Computed values

Co1 Sc4 Zr1 (P4/mmm, no. 123)
functional: r2SCAN
L*: 75
a*: 1
yellowness (b*): 2
CIELAB chroma C*: 2

Ni2 P2 Sr1 (I4/mmm, no. 139)
functional: r2SCAN
DOS(EF): 0.59 per eV per atom

ordered Ta0.5Nb2.5Sn (P-4m2, no. 115)
functional: r2SCAN
EFG tensor eigenvalue Vzz for Ta: -2.17 ×10²¹ V/m²
asymmetry parameter η of the Ta EFG tensor: 0.00
size of the Ta NMR quadrupolar coupling CQ: 166 MHz
highest ν_NQR(Ta): 35.7 MHz
EFG tensor eigenvalue Vzz for Sn: 1.77 ×10²¹ V/m²
asymmetry parameter η of the Sn EFG tensor: 0.02

Rb5Pa3Te8 (R-3m)
functional: r2SCAN+rVV10
mean net atomic charge of Rb from Bader analysis: 0.77 e
mean net atomic charge of Pa from Bader analysis: 1.89 e
mean net atomic charge of Te from Bader analysis: -1.19 e

CsZn2UCl8 (R-3)
functional: r2SCAN+U
conduction-band effective mass parallel to the ab plane: 1.7 m0
c-axis electron effective mass: 23 m0

Ag2 In3 Rh1 Y3 (P-62m, no. 189)
functional: r2SCAN
plasma energy: 3.53 eV
square root of the mean-square Fermi velocity: 4.15 ×10⁵ m/s
ρ0 × λ: 17.5 ×10⁻¹⁶ Ω m²
lowest Drude plasma frequency: 2.72 eV
largest intraband plasma frequency: 4.75 eV
electrical resistivity times electron mean free path (ρ·λ) for transport along the best axis: 9.05 ×10⁻¹⁶ Ω m²

Ca3 Ga3 Ge2 Pt1 (P-62m, no. 189)
functional: r2SCAN
free-carrier plasma energy without interband screening: 3.41 eV
lowest principal unscreened plasma frequency: 2.97 eV
lowest plasmon excitation energy: 14.05 eV
solar absorptance at zero transmittance: 47 %
light transmittance τv of a 10 nm layer: 17 %
spectral width of the hyperbolic regime: 0.00 eV

As2 La1 Pd7 (I4/mmm, no. 139)
functional: r2SCAN
C_abs/V of a small sphere in water (400–700 nm): 14 μm²/μm³
C_abs/V of a small sphere in water (700–1350 nm): 7.3 μm²/μm³

Th3VN6 (Cmc21)
functional: HSE06
calculated band gap in one spin channel: 3.54 eV

Ir2 La2 Mg1 (P4/mbm, no. 127)
functional: r2SCAN
DOS(EF): 0.16 per eV per atom

BaYAgSe3 (Cmcm)
functional: r2SCAN+rVV10 shifted to the HSE06 gap
calculated optical absorption onset relative to Eg: 0.43 eV
lowest photon energy with direct absorption coefficient α_dir ≥ 10 μm⁻¹: 3.60 eV
direct absorption coefficient at 589 nm: 0.00 per μm
ideal solar cell efficiency η (thickness L = 0.5 μm, direct absorption): 9.0 %

Al1 Cr4 Mn1 (P4/mmm, no. 123)
functional: r2SCAN
B0: 82 GPa

Al1 Cu1 Ga1 Sr1 (R3m, no. 160)
functional: r2SCAN
modulus of elasticity in shear: 34.9 GPa
elastic modulus (E): 86.7 GPa
Poisson's ratio ν: 0.24
mass per unit volume: 4.63 g/cm3
bulk modulus B: 54.3 GPa
universal anisotropy index (5G_V/GR + KV/KR − 6): 0.49

Mg2 Rh1 (I4/mmm, no. 139)
functional: r2SCAN
mean net atomic charge of Mg from Bader analysis: 1.47 e
mean net atomic charge of Rh from Bader analysis: -2.94 e

Ca2 In3 Ir1 (P63/mmc, no. 194)
functional: r2SCAN
calculated VBM–CBM gap: 0.00 eV

Ca8 Ga1 Mg2 (C2/m, no. 12)
functional: r2SCAN
average QTAIM atomic volume of Ca: 21.1 Å3
average QTAIM atomic volume of Mg: 75.0 Å3
average QTAIM atomic volume of Ga: 68.0 Å3